* CC(O)CHC(O)O(ads) on Rh(100): RPBE//rev-vdW-DF2 (remark: the same calculation in rev-vdW-DF2 missed its lab check) formation energy referenced to gas-phase CH4, H2O and H2 7.27 eV
* AlH2(N(CH3)3) adsorbed on Al/Cu-terminated η2-CuAl(001) (axes b < c < a): r2SCAN+rVV10//rev-vdW-DF2 (remark: the same calculation in rev-vdW-DF2 missed its lab check) E_f (vs. Al(s), CH4(g), NH3(g), H2(g)) 1.07 eV
* oxygen interstitial (O_i) in a-In-Ga-Zn-O with In:Ga:Zn = 1:4:1, at a site where it sits at charge 0 as a peroxide ion, one O bonded to Ga at 1.92 and 1.95 Å, the other O to Ga at 2.03 Å and Zn at 2.06 Å, E_F at the CBM, referenced to ½O2: HSE06 (remark: a learned potential made the glass; not checked against measurements, and a related check on crystals missed; a single hole may be bound too weakly; one site in one model; includes a lasting rearrangement of the glass) defect formation energy E^f[X^q] for q = -1 -0.03 eV
* Ni(tmeda)Cl adsorbed on Ni/Si-terminated NiSi(010) (axes b < a < c), tmeda: tetramethylethylenediamine: rev-vdW-DF2 (remark: this method missed its lab check) formation energy w.r.t. Ni(s) + CH4(g) + NH3(g) + HCl(g) + H2(g) 2.76 eV
* interstitial O near the interface of amorphous HfO2 on amorphous In2O3, 6.8 Å into the amorphous In2O3 from interface 1, bonded to 1 In + 2 O at charge +2, bonded to 4 In at charge -2, Fermi level at the VBM of amorphous In2O3, against O2 molecules: HSE06 (remark: one site in one model; the defect moves or rebonds away from this site; not checked against measurements) E^f (q = +1) -0.29 eV, E^f (q = 0) 0.85 eV
* interstitial H near the interfaces of the Hf0.5Zr0.5O2/SiO2/Si(001) structure, 0.7 Å into the amorphous SiO2 from interface 2, the first interface of SiO2 with Hf0.5Zr0.5O2, bonded to 1 O at charge +1, bonded to 1 Si at charge -1, Fermi level at the VBM of Si, against H2 molecules: HSE06 (remark: one site in one model; includes a wider rearrangement of the stack; its depth differs with its charge; not checked against measurements) E^f (q = -1) 0.25 eV
* substitutional O at the C site near the interface between SiO2 and the polar faces of 4H-SiC, 0.1 Å into the amorphous SiO2 from interface 2, the C face, (000-1), of 4H-SiC against SiO2, at a site bonded to 4 Si, Fermi level at the VBM of 4H-SiC, against O2 molecules and graphite: HSE06 (remark: one site in one model; not checked against measurements) E^f (q = +2) -3.85 eV, E^f (q = +1) -2.15 eV, E^f (q = 0) -0.32 eV
* atomic Cu adsorbed on Al-terminated θ-CuAl2(001) precovered with 6.2 C2H5 per nm², surface cell area 1.46 nm²: r2SCAN+rVV10//rev-vdW-DF2 (remark: the same calculation in rev-vdW-DF2 missed its lab check on clean surfaces; the surface itself rearranges; the layer rearranges into a lower form than its reference; an adsorbed atom has sunk below the surface) ΔE_form vs. Cu(s) -0.20 eV, adsorption energy relative to that on the clean surface (positive = destabilized) -0.59 eV
* Ti(CH2)(CH3) adsorbed on Si/Ti-terminated Ti5Si3(0001): optB88-vdW//rev-vdW-DF2 (remark: the same calculation in rev-vdW-DF2 missed its lab check; the program warned about an electronic state; some starts fell apart, so it may be short-lived) formation energy relative to Ti(s), CH4(g) and H2(g) 0.12 eV
* N on O's site near the interface of amorphous Al2O3 on amorphous InGa3Zn2O8, 0.7 Å into the amorphous Al2O3 from interface 1, at a site bonded to 3 Al, Fermi level at the VBM of amorphous InGa3Zn2O8, against N2 molecules and O2 molecules: HSE06 (remark: one site in one model; includes a wider rearrangement of the stack; not converged with the cell's size; not checked against measurements) E^f (q = +1) 3.23 eV
* CH3-precovered (6.5 nm⁻²), Al-terminated RuAl(100) with adsorbed Al(CH3)2, surface cell area 1.07 nm²: RPBE//rev-vdW-DF2 (remark: the same calculation in rev-vdW-DF2 missed its lab check on clean surfaces; the layer rearranges into a higher form than its reference, and a lower one may exist; an adsorbed state may be short-lived) formation energy relative to Al(s), CH4(g) and H2(g) 2.88 eV, adsorption energy relative to that on the clean surface (positive = destabilized) 1.42 eV
* Ta(CH3)(NH)Cl adsorbed on the N-terminated (10-11) surface of ε-TaN: RPBE//rev-vdW-DF2 (remark: the same calculation in rev-vdW-DF2 missed its lab check; some starts fell apart, so it may be short-lived) formation energy w.r.t. Ta(s) + CH4(g) + HCl(g) + NH3(g) + H2(g) -2.67 eV
* hydrogen interstitial (H_i) in the vicinity of the bixbyite In2O3(001)–amorphous Al2O3 interface, 2.1 Å into the bixbyite In2O3 from interface 1, bonded to 1 O at charge +1, bonded to 1 In at charge -1, Fermi level at the VBM of bixbyite In2O3, against H2 molecules: HISS (remark: one site in one model; not checked against measurements) E^f (q = 0) 2.60 eV
* interstitial H near the interface of amorphous Al2O3 on monolayer WSe2, 0.4 Å into the monolayer WSe2 from interface 2, bonded to 1 O at charge +1, bonded to 1 Al at charge -1, Fermi level at the VBM of monolayer WSe2, against H2 molecules: r2SCAN+rVV10 (remark: one site in one model; includes a wider rearrangement of the stack; not converged with the cell's size; its depth differs with its charge; not checked against measurements) E^f (q = +1) -0.27 eV
* SiHCl2_ad on the CoSi(100) facet terminated by both Co and Si and already bearing Cl adatoms at an areal density of 8.5 nm⁻², surface cell area 1.17 nm²: RPBE//rev-vdW-DF2 (remark: the same calculation in rev-vdW-DF2 missed its lab check on clean surfaces; the surface itself rearranges) formation energy referenced to gas-phase HCl, SiH4 and H2 0.63 eV
* CH2CHCHCH adsorbed on Ir(100): optB88-vdW//rev-vdW-DF2 (remark: the same calculation in rev-vdW-DF2 missed its lab check) formation energy with CH4(g) and H2(g) as reference states 2.16 eV
* interstitial Si near the interface of HfO2/SiO2 on Si(001), 1.7 Å into the amorphous SiO2 from interface 2, the first interface of SiO2 with HfO2, bonded to 2 O at charge +2, bonded to 3 O + 1 Si at charge 0, Fermi level at the VBM of Si, against Si: r2SCAN (remark: one site in one model; includes a wider rearrangement of the stack; the defect moves or rebonds away from this site; not checked against measurements) E^f (q = 0) 2.71 eV
* O vacancy in the vicinity of the a-HfO2/a-La2O3 interface, at a depth of 1.3 Å in amorphous HfO2 from interface 1, with 3 Hf and 1 La nearest neighbors, E_F = E_VBM of a-La2O3, relative to molecular O2: r2SCAN (remark: one site in one model; not checked against measurements) E^f (q = 0) 6.72 eV, E^f (q = -1) 10.19 eV
* amorphous In2O3 containing an Cl_i defect, site where it sits as a chloride ion in charge state -1, Cl bonded to two In atoms at 2.48 and 2.82 Å, E_F at the CBM, relative to ½Cl2: HSE06 (relaxed in HSE06) (remark: a learned potential made the glass; not checked against measurements; one site in one model) defect formation energy E^f[X^q] for q = -1 -1.15 eV
* an O vacancy near the interface of SiO2 on Si(110), 2.4 Å into the amorphous SiO2 from interface 1, at a site bonded to 2 Si, Fermi level at the VBM of Si, against O2 molecules: HSE06 (remark: one site in one model; not converged with the cell's size; not checked against measurements) E^f (q = +2) 7.35 eV
* substitutional tin (Sn_Zn) near the interface in an amorphous Al2O3-on-InGaZn4O7 stack, both layers amorphous, 1.4 Å into the amorphous InGaZn4O7 from interface 2, at a site bonded to 4 O, Fermi level at the VBM of amorphous InGaZn4O7, against grey Sn and hcp Zn: HSE06 (remark: one site in one model; a hybrid's energy for a metal is a doubtful reference; not checked against measurements) E^f (q = +1) -0.45 eV, E^f (q = 0) 1.31 eV
* O_i in a-In-Zn-O (In:Zn = 1:1), at a site where it rests at charge 0 as a peroxide ion, with O bonded to Zn at 1.99 Å, Zn at 2.16 Å, In at 2.21 Å, and O bonded to Zn at 2.12 Å, Zn at 2.19 Å, In at 2.30 Å, Fermi level at the conduction band minimum, against ½O2: HSE06 (remark: a learned potential made the glass; not checked against measurements, and a related check on crystals missed; one site in one model; includes a lasting rearrangement of the glass) defect formation energy E^f[X^q] for q = -2 -0.41 eV
* atomic N on N-precovered (4.4 nm⁻²) Al/Co-terminated CoAl(110), surface cell area 0.91 nm²: rev-vdW-DF2 (remark: this method missed its lab check on clean surfaces; the program warned about an electronic state; the layer rearranges into a higher form than its reference, and a lower one may exist) formation energy with NH3(g) and H2(g) as reference states 0.73 eV, adsorption energy relative to that on the clean surface (positive = destabilized) 0.68 eV
* interstitial H near the interface of GeO2 on Ge(001), 0.3 Å into the amorphous GeO2 from interface 2, bonded to 1 O at charge +1, bonded to 1 O at charge -1, Fermi level at the VBM of Ge, against H2 molecules: HSE06 (remark: one site in one model; includes a wider rearrangement of the stack; the H stays a proton, with its electrons on the stack's own atoms; not checked against measurements) E^f (q = -1) 1.27 eV